Computed values

When NaYMgWO6 (space group No. 4) is calculated with r²SCAN (remark: signs depend on the cell's orientation), the electronic EO coefficient r12^el is 0.21 pm/V, the electronic EO coefficient r41^el is -0.10 pm/V, the electronic EO coefficient r52^el is -0.10 pm/V, the electronic EO coefficient r32^el is -0.01 pm/V, the electronic EO coefficient r61^el is 0.20 pm/V and the electronic EO coefficient r22^el is -0.36 pm/V.

When silicon(IV) oxide (space group No. 9) is calculated with r²SCAN (remark: signs depend on the cell's orientation), the electronic EO coefficient r11^el is -0.37 pm/V, the electronic EO coefficient r21^el is 0.22 pm/V, the electronic EO coefficient r31^el is 0.18 pm/V, the electronic EO coefficient r53^el is 0.18 pm/V, the electronic EO coefficient r62^el is 0.22 pm/V and the electronic EO coefficient r23^el is 0.11 pm/V.

When Sr2CaWN4 (space group No. 31) is calculated with r²SCAN (remark: signs depend on the cell's orientation), the electronic EO coefficient r33^el is 1.39 pm/V, the electronic EO coefficient r13^el is -0.90 pm/V, the electronic EO coefficient r23^el is -0.89 pm/V, the electronic EO coefficient r51^el is -0.90 pm/V and the electronic EO coefficient r42^el is -0.86 pm/V.

When ordered CaGe0.5Si0.5N2 (space group No. 82) is calculated with r²SCAN (remark: signs depend on the cell's orientation), the electronic EO coefficient r63^el is -1.16 pm/V, the electronic EO coefficient r41^el is -1.21 pm/V, the electronic EO coefficient r51^el is 0.36 pm/V and the electronic EO coefficient r13^el is 0.34 pm/V.

When InGaTe3 (space group No. 9) is calculated with r2SCAN and r2SCAN+rVV10 (remark: signs depend on the cell's orientation), the electronic EO coefficient r33^el is -10.7 pm/V, the electronic EO coefficient r21^el is -5.81 pm/V, the electronic EO coefficient r62^el is -5.65 pm/V, the electronic EO coefficient r23^el is 3.94 pm/V, the electronic EO coefficient r42^el is 3.66 pm/V and the electronic EO coefficient r51^el is 2.70 pm/V.

When ordered Sn0.5Ge0.5O2 (space group No. 109) is calculated with r²SCAN (remark: signs depend on the cell's orientation), the electronic EO coefficient r33^el is 0.04 pm/V, the electronic EO coefficient r13^el is -0.02 pm/V and the electronic EO coefficient r51^el is -0.01 pm/V.

When silver(I) tricyanomethanide (space group No. 46) is calculated with r2SCAN and r2SCAN+rVV10 (remark: signs depend on the cell's orientation), the electronic EO coefficient r23^el is -0.70 pm/V, the electronic EO coefficient r33^el is -0.13 pm/V, the electronic EO coefficient r13^el is 0.33 pm/V, the electronic EO coefficient r42^el is -0.51 pm/V and the electronic EO coefficient r51^el is 0.36 pm/V.

When La3AuGeS7 (space group No. 173) is calculated with r²SCAN (remark: signs depend on the cell's orientation), the electronic EO coefficient r33^el is 0.02 pm/V, the electronic EO coefficient r51^el is -0.57 pm/V, the electronic EO coefficient r13^el is -0.56 pm/V and the electronic EO coefficient r41^el is 0.00 pm/V.